Simulation summary

[HSE06-D3(BJ)//r2SCAN+rVV10 with a CCSD(T) cluster correction] TMS-functionalized amorphous SiO₂ with 2.1 O-TMS groups/nm² and 2.1 OH groups/nm², etch step (*O)3Si(OH) + HF(g) + NH3(g) → (*O)2SiF(OH) + *OH + NH3(g) (HF breaking the Si-O back bond, with NH3 as the proton's relay), initial d(Si-O) = 1.60, 1.61, 1.62, 1.65 Å at the reacting Si, 1.61 Å bond broken, cell area 1.45 nm² (remark: r2SCAN+rVV10 missed its lab check on barriers; a lower path may exist; one patch of a glass that a learned potential made; one site of one small amorphous model): transition-state energy relative to the separated reactants = 0.36 eV, back-reaction barrier from an intermediate = 0.20 eV